We ran DFT-r2SCAN on Pd$_{5}$Mg$_{2}$ (C2/c) and found that its net spin moment is 0.00 Bohr magnetons per atom.

When NiSrN (Pnma) is calculated with DFT-r2SCAN (remark: the magnetic order is undecided), the net spin moment is 0.11 Bohr magnetons per atom.

When CoK$_{3}$Br$_{5}$ (Pnma) is calculated with r²SCAN+U+rVV10, the net spin moment is 0.00 Bohr magnetons per atom.

We ran DFT-r2SCAN on CsPO$_{3}$ (P2$_{1}$/c) and found that its net spin moment is 0.00 Bohr magnetons per atom.

We ran DFT-r2SCAN on ilmenite BiNaO$_{3}$ and found that its net spin moment is 0.00 Bohr magnetons per atom.

When Ni(NH$_{3}$)$_{2}$C$_{2}$O$_{4}$ (C2/m) is calculated with r²SCAN+rVV10, the net spin moment is 0.00 Bohr magnetons per atom.

We ran DFT-r2SCAN on CsMgH3 (R-3m) and found that its net spin moment is 0.00 Bohr magnetons per atom.

When Zn$_{8}$Ba$_{3}$ (Immm) is calculated with DFT-r2SCAN, the net spin moment is 0.00 Bohr magnetons per atom.

When MoTbB$_{4}$ (Pbam) is calculated with DFT-r2SCAN (remark: 4f moments left out), the net spin moment is 0.00 Bohr magnetons per atom.

When SnPd (Pm$\bar{3}$m) is calculated with DFT-r2SCAN, the net spin moment is 0.00 Bohr magnetons per atom.

When MoYN$_{3}$ (R3c) is calculated with DFT-r2SCAN, the net spin moment is 0.00 Bohr magnetons per atom.

We ran DFT-r2SCAN on Ga$_{2}$Ti$_{6}$P (P$\bar{6}$2m) and found that its net spin moment is 0.00 Bohr magnetons per atom.

We ran r²SCAN+rVV10 on Ca(OH)Cl (P63mc) and found that its net spin moment is 0.00 Bohr magnetons per atom.

When D019 Ti3Ga (P63/mmc) is calculated with DFT-r2SCAN, the net spin moment is 0.00 Bohr magnetons per atom.

When Cd$_{2}$GeSiP$_{4}$ (I$\bar{4}$) is calculated with r²SCAN+rVV10, the net spin moment is 0.00 Bohr magnetons per atom.

When Cu$_{2}$SiTe$_{3}$ (Cc) is calculated with r²SCAN+rVV10, the net spin moment is 0.00 Bohr magnetons per atom.